Simulation summary

We ran HSE on BiCs₄SbO₅ in No. 8 (remark: doubtful: the cell and its end members may not have kept one structure) and found that its mixing enthalpy with respect to Cm Cs₄Sb₂O₅ and Cm Cs₄Bi₂O₅ is -3.067 meV atom⁻¹.